Computed values

We ran DFT-r2SCAN on diffusion of nitrogen along the Σ5 (210)[001] symmetrical tilt grain boundary in body-centered cubic tungsten (remark: this method missed its lab check) and found that its activation energy for migration of interstitial N along [001] is 0.99 eV and its activation energy for migration of interstitial N along [1-20] is 2.01 eV.